WMoNb10 (space group C2/m) by r2SCAN => electronic density of states near the Fermi level (within about 0.4 eV) 1.138 states/eV per atom
AlB2 (aluminium diboride) (space group P6/mmm) by r2SCAN => cell volume per atom 8.4 Å³/atom
In5Al3N8 (space group Pm), C substituting for N (site 1 of 6), 1 in 16 by SevenNet-0 (machine-learned potential) => energy of substitution 2.56 eV
AsP (space group P2/m), sheet, 1 layer by rVV10 => cleaving energy 0.37 J m⁻²
VLa2MgO6 (space group R-3), neutral Mg antisite on the La site, 30 atoms per supercell, pure elements as reference by HSE06 (remark: doubtful: it includes the strain energy of another functional's geometry) => E_form 4.41 eV
InPd4Y5 (space group P4/mmm), (101) surface plane, 13.7 Å thick film by PBEsol => work function 3.77 eV
zinc orthosilicate phase II, substitutional Mg impurity at the Zn site, site fraction 1/8 by LDA (remark: doubtful: it includes the strain energy of another functional's geometry) => energy of substitution -2.82 eV
Sr4SbAs (space group P4/mmm), substitutional Ba impurity at the Sr site, site fraction 1/16 by WC (remark: doubtful: it includes the strain energy of another functional's geometry) => energy of substitution 0.11 eV
Zn2Si2PAs3 (space group C2), substitutional Sn impurity at the Si site, site fraction 1/12 by B3PW91 => calculated width of the largest electronic gap close to E_F 2.189 eV, calculated E_gap (HOMO-LUMO) 2.189 eV
Cr2CaSrO8 (space group C2/m) by HSE06 => cell volume per atom 14.8 Å³/atom
Ta2NbW3Al2 (space group C2) by rev-vdW-DF2 => calculated band gap E_g 0.00 eV
BiScK2Te4 (space group P2/m), substitutional P impurity at the Te site (next to 2 Bi, 3 K and 1 Sc), site fraction 1/16 by HSE06 => calculated width of the largest electronic gap close to E_F 2.073 eV, calculated E_gap (HOMO-LUMO) 0.000 eV